TiNi₅Cu₂ [I4/mmm]; DFT (PBEsol); formation energy: -0.23 eV per atom
Ca₂Sb₂O₂Se₃ [C2/m]; r2SCAN meta-GGA; formation energy: -1.66 eV per atom
Y₃UBi₄ [Pm3̄m]; HSE06 hybrid DFT; formation energy: -1.04 eV per atom
Nb3Ru4Cu [I4/mmm]; PET-MAD-S 1.6 (machine-learned potential); formation energy: -0.27 eV per atom
SnAu₂InBi [P3m1]; r2SCAN+D3(BJ)-ATM; formation energy: -0.02 eV per atom
ordered TiTa₀.₅Nb₀.₅Al₆ [P4/mmm]; HSE06 hybrid DFT; formation energy: -0.45 eV per atom
ScCu3Ga2 [P63/mmc]; DFT-LDA (remark: doubtful: it includes the strain energy of another functional's geometry); formation energy: -0.35 eV per atom
CuSn₄ [Ccce]; SOGGA; formation energy: -0.08 eV per atom
BaAlInPo₄ [I222]; PET-MAD-S 1.6 (machine-learned potential); formation energy: -0.78 eV per atom
ordered MgSi₀.₅Ge₀.₅PAs [C2]; PET-MAD-S 1.6 (machine-learned potential); formation energy: -0.42 eV per atom
Cu2ZnSiS2Se2 [C2]; r2SCAN meta-GGA; formation energy: -0.58 eV per atom
AgBi₃O₄Br₂ [Amm2]; r2SCAN meta-GGA (remark: doubtful: it includes the strain energy of another functional's geometry); formation energy: -1.17 eV per atom
La₅YAs₆ [C2/m]; DFT-LDA (remark: doubtful: it includes the strain energy of another functional's geometry); formation energy: -1.55 eV per atom
Ti2Ta2NbRu5 [P4/mmm]; MACE-MPA-0 (machine-learned potential); formation energy: -0.49 eV per atom
ordered HfTe₀.₅Se₃.₅ [Pm]; HSE06 hybrid DFT; formation energy: -0.81 eV per atom
SrPdF₆ [R3̄m]; HSE06 hybrid DFT; formation energy: -2.42 eV per atom
Nb2Pt2Se3STe4, sheet; WC (remark: doubtful: it includes the strain energy of another functional's geometry); formation energy: -0.43 eV per atom
CuSn₂ [Pnma]; SG4 (remark: doubtful: it includes the strain energy of another functional's geometry); formation energy: -0.08 eV per atom
Cu₂SiSe₃ [Cmc2₁]; HSE06 hybrid DFT; formation energy: -0.43 eV per atom
Ba₃Ag₂Au₂In₂ [Cm]; TM (remark: doubtful: it includes the strain energy of another functional's geometry); formation energy: -0.37 eV per atom
Ga₃Al₂N₃SbAs [Cm]; r2SCAN meta-GGA; formation energy: -0.40 eV per atom
ordered Mg₀.₅Cd₀.₅O [Pmmn]; MACE-MPA-0 (machine-learned potential); formation energy: -1.93 eV per atom
IrRhNi2Al4 [R-3m]; vdW-DF2 (remark: doubtful: it includes the strain energy of another functional's geometry); formation energy: -0.74 eV per atom
HfZrV2Se8 [C2/m], sheet, 1 layer; rVV10; formation energy: -0.81 eV per atom
SrLuF₅ [C2/c]; DFT (PBEsol); formation energy: -4.03 eV per atom
ordered Ge₀.₅Sn₀.₂₅Si₀.₂₅O₂ [Imm2]; WC; formation energy: -1.83 eV per atom
B1 strontium sulfide; revTPSS (remark: doubtful: it includes the strain energy of another functional's geometry); formation energy: -2.27 eV per atom; vs observed: formation enthalpy = -473 kJ/mol (298 K)
InSb₃S₆ [P2₁/m]; rVV10; formation energy: -0.39 eV per atom
LaH₂I [R3̄m]; rVV10; formation energy: -1.12 eV per atom
Au₄Ag₅ [I4/mmm]; MACE-MPA-0 (machine-learned potential); formation energy: -0.05 eV per atom
PtAuAl₂ [P2₁/c]; HSE06 hybrid DFT; formation energy: -0.79 eV per atom
HfZrMn₃Ge₄ [Fmm2]; DFT-LDA (remark: doubtful: it includes the strain energy of another functional's geometry); formation energy: -0.43 eV per atom